Relaxed structures from a DFT study of Hf at the coincidence interface of Ru(0001) with Ti-terminated TiN(111)

They can include metastable forms and reference structures, such as a clean host or a free molecule. Learned potentials proposed many of the starting structures, and made any amorphous part.

A slab (HfN39Ru96Ti52, net moment 8.2 μB), relaxed in r2SCAN with the first 42 atoms held:
188
Lattice="10.8172 0 0 -5.4086 9.368 0 0 0 33.02" pbc="T T F"
N 9.146 0.509 12.517
N 1.241 1.209 12.483
N 4.123 1.935 12.506
N 7.038 2.648 12.53
N -0.829 3.342 12.506
N 2.091 4.081 12.517
N 4.997 4.837 12.53
N -2.904 5.509 12.53
N 5.836 7.718 12.506
N -2.106 8.404 12.517
N 0.021 6.216 12.559
N 2.923 7.017 12.559
N 0.777 9.129 12.559
Ti 0.005 0.037 13.664
Ti 2.873 0.724 13.664
Ti 5.772 1.468 13.702
Ti 8.705 2.208 13.712
Ti 0.844 2.865 13.664
Ti 3.782 3.613 13.712
Ti 6.649 4.331 13.696
Ti -1.25 5.003 13.702
Ti 1.758 5.74 13.688
Ti 4.608 6.523 13.702
Ti -3.357 7.173 13.712
Ti -0.503 7.863 13.688
Ti 2.466 8.76 13.688
Ru 1.241 1.209 15.93
Ru 3.972 1.2 15.915
Ru 6.758 1.179 15.923
Ru 9.415 1.167 15.922
Ru 2.525 3.518 15.922
Ru 5.323 3.512 15.897
Ru -0.117 3.578 15.915
Ru 8.022 3.593 15.897
Ru 3.865 5.813 15.923
Ru 6.602 5.89 15.897
Ru -1.492 6.002 15.923
Ru 5.276 8.216 15.915
Ru -2.811 8.309 15.922
Ru 1.175 5.907 16.024
Ru 2.613 8.171 16.024
Ru -0.067 8.285 16.024
Hf 0 6.261 4.391
Ti 10.807 0.004 6.49
Ti 2.912 0.728 6.493
Ti 5.816 1.437 6.49
Ti 8.729 2.17 6.491
Ti 0.812 2.933 6.482
Ti 3.729 3.621 6.49
Ti 6.661 4.335 6.487
Ti -1.229 5.078 6.528
Ti 1.623 5.785 6.533
Ti 4.566 6.492 6.492
Ti -3.296 7.202 6.481
Ti -0.414 7.899 6.534
Ti 2.46 8.625 6.484
N 4.562 0.267 7.622
N 7.481 0.961 7.604
N -0.423 1.69 7.598
N 2.483 2.413 7.597
N 5.401 3.132 7.601
N 8.301 3.832 7.618
N 3.345 5.293 7.622
N 6.24 6.019 7.599
N 4.15 8.176 7.604
N -3.751 8.891 7.597
N 0.408 4.574 7.665
N -1.666 6.731 7.665
N 1.241 7.453 7.668
Ti 9.14 0.489 8.812
Ti 1.24 1.212 8.805
Ti 4.148 1.938 8.822
Ti 7.057 2.639 8.82
Ti -0.846 3.36 8.83
Ti 2.089 4.089 8.829
Ti 4.999 4.816 8.82
Ti -2.925 5.522 8.829
Ti 2.919 6.976 8.836
Ti 5.82 7.694 8.815
Ti -2.095 8.423 8.827
Ti 0.821 9.144 8.837
Ti -0.003 6.252 8.9
N 10.809 0.006 10.06
N 2.903 0.734 10.065
N 5.809 1.452 10.08
N 8.719 2.16 10.071
N 0.824 2.891 10.066
N 3.742 3.621 10.074
N 6.649 4.327 10.077
N -1.258 5.041 10.09
N 1.667 5.776 10.098
N 4.58 6.498 10.077
N -3.33 7.209 10.072
N -0.424 7.937 10.098
N 2.485 8.656 10.086
Ti 4.564 0.24 11.329
Ti 7.47 0.971 11.331
Ti -0.427 1.679 11.32
Ti 2.483 2.416 11.321
Ti 5.387 3.137 11.32
Ti 8.315 3.837 11.319
Ti 0.417 4.566 11.339
Ti 3.327 5.303 11.327
Ti 6.244 6.024 11.323
Ti -1.669 6.722 11.337
Ti 4.152 8.184 11.332
Ti -3.744 8.895 11.32
Ti 1.243 7.456 11.366
Ru -0.113 2.002 18.044
Ru 2.601 1.983 18.045
Ru 6.647 4.332 18.03
Ru -4.181 9.01 18.045
Ru 5.324 1.983 18.056
Ru 8.02 2.008 18.056
Ru 1.228 4.332 18.073
Ru 3.948 4.305 18.056
Ru -1.475 4.361 18.056
Ru 2.587 6.647 18.111
Ru -2.844 6.682 18.056
Ru -0.136 6.691 18.111
Ru 5.274 6.652 18.056
Ru -1.461 9.025 18.073
Ru 1.264 9.026 18.11
Ru 3.949 9.007 18.073
Ru 1.239 1.209 20.157
Ru 3.947 1.216 20.169
Ru 6.659 1.222 20.175
Ru 9.357 1.214 20.168
Ru 2.592 3.543 20.168
Ru 5.301 3.547 20.166
Ru -0.122 3.551 20.169
Ru 7.999 3.558 20.167
Ru -1.484 5.896 20.176
Ru 1.231 5.887 20.196
Ru 3.949 5.875 20.176
Ru 6.641 5.889 20.166
Ru -2.825 8.238 20.168
Ru -0.115 8.245 20.196
Ru 2.6 8.231 20.196
Ru 5.299 8.228 20.169
Ru -0.113 1.991 22.329
Ru 2.588 1.988 22.329
Ru 5.294 1.99 22.333
Ru 8.002 1.992 22.333
Ru -1.468 4.334 22.333
Ru 1.236 4.329 22.33
Ru 3.94 4.328 22.333
Ru 6.645 4.333 22.321
Ru -2.824 6.678 22.333
Ru -0.118 6.674 22.333
Ru 2.59 6.673 22.333
Ru 5.292 6.674 22.333
Ru -4.174 9.019 22.329
Ru -1.471 9.019 22.33
Ru 1.238 9.019 22.333
Ru 3.945 9.018 22.33
Ru 1.236 1.21 24.47
Ru 3.94 1.211 24.47
Ru 6.645 1.211 24.467
Ru 9.35 1.209 24.469
Ru -0.117 3.55 24.47
Ru 2.587 3.551 24.469
Ru 5.294 3.552 24.467
Ru 7.996 3.552 24.467
Ru -1.47 5.893 24.467
Ru 1.236 5.892 24.472
Ru 3.942 5.893 24.467
Ru 6.645 5.892 24.467
Ru -2.82 8.237 24.469
Ru -0.117 8.236 24.472
Ru 2.589 8.236 24.472
Ru 5.294 8.236 24.47
Ru -0.117 1.99 26.514
Ru 2.59 1.992 26.514
Ru 5.295 1.994 26.515
Ru 7.998 1.992 26.515
Ru -1.47 4.332 26.515
Ru 1.236 4.333 26.513
Ru 3.942 4.332 26.515
Ru 6.646 4.333 26.514
Ru -2.82 6.674 26.515
Ru -0.116 6.677 26.513
Ru 2.588 6.673 26.512
Ru 5.296 6.673 26.515
Ru -4.17 9.015 26.514
Ru -1.467 9.017 26.513
Ru 1.24 9.017 26.513
Ru 3.942 9.016 26.513

A slab (HfN39Ru95Ti52, net moment 8.2 μB), relaxed in r2SCAN with the first 42 atoms held:
187
Lattice="10.8172 0 0 -5.4086 9.368 0 0 0 33.02" pbc="T T F"
N 9.146 0.509 12.517
N 1.241 1.209 12.483
N 4.123 1.935 12.506
N 7.038 2.648 12.53
N -0.829 3.342 12.506
N 2.091 4.081 12.517
N 4.997 4.837 12.53
N -2.904 5.509 12.53
N 5.836 7.718 12.506
N -2.106 8.404 12.517
N 0.021 6.216 12.559
N 2.923 7.017 12.559
N 0.777 9.129 12.559
Ti 0.005 0.037 13.664
Ti 2.873 0.724 13.664
Ti 5.772 1.468 13.702
Ti 8.705 2.208 13.712
Ti 0.844 2.865 13.664
Ti 3.782 3.613 13.712
Ti 6.649 4.331 13.696
Ti -1.25 5.003 13.702
Ti 1.758 5.74 13.688
Ti 4.608 6.523 13.702
Ti -3.357 7.173 13.712
Ti -0.503 7.863 13.688
Ti 2.466 8.76 13.688
Ru 1.241 1.209 15.93
Ru 3.972 1.2 15.915
Ru 6.758 1.179 15.923
Ru 9.415 1.167 15.922
Ru 2.525 3.518 15.922
Ru 5.323 3.512 15.897
Ru -0.117 3.578 15.915
Ru 8.022 3.593 15.897
Ru 3.865 5.813 15.923
Ru 6.602 5.89 15.897
Ru -1.492 6.002 15.923
Ru 5.276 8.216 15.915
Ru -2.811 8.309 15.922
Ru 1.175 5.907 16.024
Ru 2.613 8.171 16.024
Ru -0.067 8.285 16.024
Ti 10.809 0.005 6.503
Ti 2.908 0.729 6.503
Ti 5.818 1.448 6.503
Ti 8.728 2.169 6.502
Ti 0.822 2.892 6.503
Ti 3.737 3.613 6.502
Ti 6.649 4.332 6.5
Ti -1.256 5.054 6.503
Ti 1.656 5.774 6.507
Ti 4.568 6.492 6.503
Ti -3.335 7.213 6.502
Ti -0.422 7.934 6.507
Ti 2.487 8.654 6.507
N 4.569 0.247 7.622
N 7.478 0.968 7.622
N -0.425 1.689 7.617
N 2.49 2.412 7.617
N 5.4 3.132 7.618
N 8.313 3.849 7.618
N 0.41 4.572 7.622
N 3.322 5.296 7.622
N 6.236 6.013 7.618
N -1.669 6.731 7.622
N 1.241 7.454 7.625
N 4.152 8.175 7.622
N -3.75 8.894 7.617
Ti 9.142 0.491 8.828
Ti 1.241 1.209 8.821
Ti 4.154 1.928 8.83
Ti 7.062 2.649 8.828
Ti -0.838 3.372 8.829
Ti 2.078 4.093 8.828
Ti 4.987 4.816 8.828
Ti -2.917 5.53 8.828
Ti -0.003 6.252 8.837
Ti 2.905 6.977 8.837
Ti 5.816 7.695 8.829
Ti -2.088 8.41 8.828
Ti 0.822 9.133 8.837
N 10.809 0.006 10.068
N 2.907 0.728 10.069
N 5.812 1.45 10.081
N 8.722 2.166 10.074
N 0.824 2.892 10.068
N 3.738 3.619 10.074
N 6.649 4.332 10.078
N -1.254 5.047 10.081
N 1.66 5.777 10.089
N 4.573 6.498 10.081
N -3.329 7.209 10.074
N -0.421 7.93 10.089
N 2.484 8.656 10.089
Ti 4.563 0.242 11.334
Ti 7.467 0.97 11.333
Ti -0.428 1.68 11.323
Ti 2.483 2.419 11.323
Ti 5.387 3.137 11.324
Ti 8.314 3.835 11.324
Ti 0.417 4.569 11.334
Ti 3.329 5.304 11.333
Ti 6.247 6.022 11.325
Ti -1.666 6.72 11.333
Ti 4.151 8.183 11.334
Ti -3.742 8.895 11.323
Ti 1.241 7.454 11.361
Ru -0.112 2.005 18.049
Ru 6.646 4.333 18.027
Ru -4.181 9.009 18.042
Ru 2.604 1.983 18.05
Ru 5.324 1.982 18.058
Ru 8.02 2.008 18.062
Ru 1.227 4.332 18.079
Ru 3.952 4.305 18.053
Ru -1.472 4.359 18.061
Ru 2.589 6.647 18.108
Ru -2.844 6.683 18.052
Ru -0.133 6.692 18.116
Ru 5.275 6.653 18.059
Ru -1.459 9.026 18.075
Ru 1.263 9.026 18.113
Ru 3.949 9.006 18.071
Ru 1.247 1.205 20.148
Ru 3.948 1.215 20.176
Ru 6.659 1.221 20.182
Ru 9.351 1.21 20.158
Ru 2.6 3.538 20.159
Ru 5.302 3.547 20.168
Ru -0.121 3.551 20.196
Ru 7.993 3.554 20.157
Ru -1.482 5.905 20.166
Ru 1.23 5.896 20.187
Ru 3.953 5.878 20.174
Ru 6.639 5.891 20.165
Ru -2.824 8.238 20.169
Ru -0.114 8.245 20.203
Ru 2.601 8.231 20.198
Ru 5.3 8.224 20.168
Ru -0.111 1.954 22.287
Ru 2.578 1.995 22.334
Ru 5.296 1.992 22.339
Ru 8.014 1.999 22.337
Ru 1.268 4.348 22.29
Ru 3.941 4.328 22.333
Ru 6.646 4.332 22.322
Ru -1.496 4.352 22.289
Ru -2.821 6.678 22.334
Ru -0.116 6.662 22.338
Ru 2.59 6.672 22.334
Ru 5.293 6.675 22.348
Ru -4.172 9.02 22.33
Ru -1.471 9.018 22.336
Ru 1.24 9.019 22.339
Ru 3.946 9.02 22.332
Ru 1.266 1.171 24.493
Ru 3.938 1.213 24.473
Ru 6.653 1.214 24.471
Ru 9.325 1.171 24.49
Ru 2.638 3.547 24.492
Ru 7.951 3.547 24.489
Hf -0.115 3.551 24.535
Ru 5.296 3.561 24.484
Ru -1.486 5.936 24.489
Ru 1.257 5.935 24.494
Ru 3.939 5.89 24.482
Ru 6.653 5.89 24.482
Ru -2.825 8.232 24.485
Ru -0.114 8.231 24.476
Ru 2.599 8.231 24.489
Ru 5.297 8.243 24.484
Ru 2.599 1.99 26.524
Ru 5.298 1.983 26.524
Ru 7.993 1.988 26.525
Ru 3.95 4.33 26.538
Ru 6.644 4.33 26.536
Ru -2.815 6.68 26.537
Ru -0.115 6.684 26.524
Ru 2.593 6.677 26.537
Ru 5.298 6.673 26.526
Ru -4.163 9.011 26.537
Ru -1.454 9.023 26.522
Ru 1.233 9.022 26.522
Ru 3.942 9.014 26.536
Ru -0.114 1.912 26.602
Ru -1.531 4.368 26.602
Ru 1.306 4.372 26.603

A slab (HfN39Ru96Ti52, net moment 4 μB), relaxed in r2SCAN with the first 42 atoms held:
188
Lattice="10.8172 0 0 -5.4086 9.368 0 0 0 33.02" pbc="T T F"
N 9.146 0.509 12.517
N 1.241 1.209 12.483
N 4.123 1.935 12.506
N 7.038 2.648 12.53
N -0.829 3.342 12.506
N 2.091 4.081 12.517
N 4.997 4.837 12.53
N -2.904 5.509 12.53
N 5.836 7.718 12.506
N -2.106 8.404 12.517
N 0.021 6.216 12.559
N 2.923 7.017 12.559
N 0.777 9.129 12.559
Ti 0.005 0.037 13.664
Ti 2.873 0.724 13.664
Ti 5.772 1.468 13.702
Ti 8.705 2.208 13.712
Ti 0.844 2.865 13.664
Ti 3.782 3.613 13.712
Ti 6.649 4.331 13.696
Ti -1.25 5.003 13.702
Ti 1.758 5.74 13.688
Ti 4.608 6.523 13.702
Ti -3.357 7.173 13.712
Ti -0.503 7.863 13.688
Ti 2.466 8.76 13.688
Ru 1.241 1.209 15.93
Ru 3.972 1.2 15.915
Ru 6.758 1.179 15.923
Ru 9.415 1.167 15.922
Ru 2.525 3.518 15.922
Ru 5.323 3.512 15.897
Ru -0.117 3.578 15.915
Ru 8.022 3.593 15.897
Ru 3.865 5.813 15.923
Ru 6.602 5.89 15.897
Ru -1.492 6.002 15.923
Ru 5.276 8.216 15.915
Ru -2.811 8.309 15.922
Ru 1.175 5.907 16.024
Ru 2.613 8.171 16.024
Ru -0.067 8.285 16.024
Hf -0.001 6.263 4.397
Ti 10.809 0.004 6.483
Ti 2.908 0.727 6.492
Ti 5.815 1.431 6.49
Ti 8.731 2.17 6.491
Ti 0.809 2.936 6.473
Ti 3.725 3.625 6.489
Ti 6.667 4.337 6.487
Ti -1.231 5.078 6.539
Ti 1.623 5.783 6.544
Ti 4.566 6.494 6.491
Ti -3.29 7.202 6.471
Ti -0.413 7.902 6.545
Ti 2.457 8.62 6.476
N 4.56 0.267 7.62
N 7.482 0.961 7.601
N -0.422 1.689 7.596
N 2.483 2.412 7.595
N 5.4 3.132 7.595
N 8.301 3.831 7.616
N 3.344 5.294 7.62
N 6.24 6.019 7.597
N 4.151 8.177 7.601
N -3.751 8.891 7.596
N 0.408 4.574 7.668
N -1.667 6.731 7.669
N 1.241 7.452 7.673
Ti 9.139 0.487 8.81
Ti 1.239 1.214 8.803
Ti 4.151 1.936 8.821
Ti 7.057 2.643 8.819
Ti -0.847 3.36 8.832
Ti 2.089 4.089 8.831
Ti 4.996 4.814 8.819
Ti -2.925 5.522 8.831
Ti 2.919 6.976 8.838
Ti 5.822 7.694 8.812
Ti -2.095 8.424 8.83
Ti 0.82 9.144 8.84
Ti -0.002 6.252 8.902
N 10.809 0.006 10.058
N 2.902 0.735 10.065
N 5.809 1.453 10.079
N 8.719 2.159 10.07
N 0.824 2.89 10.065
N 3.743 3.62 10.073
N 6.648 4.327 10.076
N -1.259 5.04 10.09
N 1.668 5.775 10.099
N 4.581 6.498 10.077
N -3.33 7.21 10.071
N -0.424 7.938 10.099
N 2.486 8.656 10.085
Ti 4.564 0.241 11.331
Ti 7.47 0.971 11.33
Ti -0.427 1.678 11.319
Ti 2.483 2.416 11.32
Ti 5.387 3.137 11.32
Ti 8.315 3.837 11.321
Ti 0.417 4.565 11.34
Ti 3.328 5.303 11.329
Ti 6.244 6.024 11.322
Ti -1.67 6.722 11.338
Ti 4.152 8.185 11.331
Ti -3.744 8.895 11.319
Ti 1.244 7.456 11.366
Ru -0.113 2.002 18.044
Ru 2.601 1.983 18.045
Ru 6.647 4.332 18.031
Ru -4.181 9.01 18.045
Ru 5.324 1.983 18.056
Ru 8.02 2.008 18.056
Ru 1.228 4.332 18.074
Ru 3.948 4.305 18.056
Ru -1.475 4.36 18.056
Ru 2.587 6.647 18.111
Ru -2.844 6.682 18.056
Ru -0.136 6.691 18.111
Ru 5.275 6.652 18.056
Ru -1.461 9.025 18.073
Ru 1.264 9.026 18.11
Ru 3.949 9.007 18.073
Ru 1.239 1.209 20.157
Ru 3.947 1.216 20.17
Ru 6.659 1.222 20.175
Ru 9.358 1.213 20.168
Ru 2.592 3.543 20.168
Ru 5.301 3.547 20.166
Ru -0.122 3.551 20.169
Ru 7.999 3.557 20.167
Ru -1.484 5.896 20.176
Ru 1.231 5.887 20.196
Ru 3.949 5.875 20.176
Ru 6.641 5.889 20.166
Ru -2.825 8.238 20.168
Ru -0.115 8.245 20.196
Ru 2.6 8.231 20.196
Ru 5.299 8.227 20.169
Ru -0.113 1.991 22.329
Ru 2.588 1.988 22.329
Ru 5.294 1.99 22.333
Ru 8.002 1.992 22.333
Ru -1.468 4.334 22.333
Ru 1.236 4.329 22.33
Ru 3.94 4.328 22.333
Ru 6.645 4.333 22.321
Ru -2.824 6.677 22.333
Ru -0.118 6.674 22.333
Ru 2.59 6.672 22.333
Ru 5.292 6.674 22.333
Ru -4.174 9.019 22.329
Ru -1.471 9.019 22.33
Ru 1.238 9.019 22.333
Ru 3.945 9.018 22.33
Ru 1.236 1.21 24.47
Ru 3.94 1.21 24.47
Ru 6.645 1.211 24.467
Ru 9.35 1.209 24.469
Ru -0.116 3.55 24.47
Ru 2.588 3.551 24.469
Ru 5.294 3.552 24.468
Ru 7.996 3.552 24.468
Ru -1.47 5.893 24.467
Ru 1.236 5.892 24.472
Ru 3.942 5.893 24.467
Ru 6.645 5.892 24.468
Ru -2.82 8.237 24.469
Ru -0.117 8.236 24.472
Ru 2.589 8.236 24.472
Ru 5.294 8.236 24.47
Ru -0.116 1.99 26.514
Ru 2.59 1.992 26.514
Ru 5.295 1.993 26.515
Ru 7.998 1.992 26.515
Ru -1.47 4.332 26.515
Ru 1.236 4.333 26.513
Ru 3.943 4.332 26.515
Ru 6.646 4.333 26.514
Ru -2.82 6.674 26.515
Ru -0.116 6.676 26.513
Ru 2.588 6.673 26.513
Ru 5.296 6.673 26.515
Ru -4.17 9.015 26.514
Ru -1.466 9.017 26.513
Ru 1.24 9.016 26.513
Ru 3.942 9.016 26.513
